According to DFT-r2SCAN, neutral molybdenum on the silicon site (next to 4 Mo, 2 Si and 4 Ta) in Mo2Si3Ta2W (C2/c, No. 15) (relative to the pure elements, supercell of 32 atoms) has a defect formation enthalpy ΔHf of 3.09 eV.

At the DFT-HSE06 level, a neutral oxygen vacancy defect (site 1 of 2) in IrO6Sc2 (P4_2/mnm, No. 136) (relative to the pure elements, supercell of 36 atoms) (remark: doubtful: it includes the strain energy of another functional's geometry) shows a defect formation enthalpy ΔHf of 1.60 eV.